Re3Sm2Si5 (P4/mnc, tetragonal) by r2SCAN => atomic volume 17 Å³ per atom
MgKAsTe3 (P21/m, monoclinic) by r2SCAN+rVV10 => atomic volume 33 Å³ per atom